Crystal & Symmetry & Functional & Result \\
\hline
ScCsTe$_2$ & Ama2, no. 40 & HSE06 & average volume per atom 51.8 A^3/atom \\
CuPdPtNi & F$\bar{4}$3m, no. 216 & PBEsol & frequency of the lowest Γ-point optical mode (negative values denote imaginary frequencies) 139.0 cm⁻¹ \\